{"formula": "LiUO3F", "sg": "Pnma", "xc": "DFT-HSE06", "calculated lowest direct bandgap [eV]": 3.63}
{"formula": "CsLa2SbS2", "sg": "P-3m1, No. 164", "xc": "DFT-HSE06", "calculated lowest direct bandgap [eV]": 1.61, "calculated band gap with SOC [eV]": 0.81}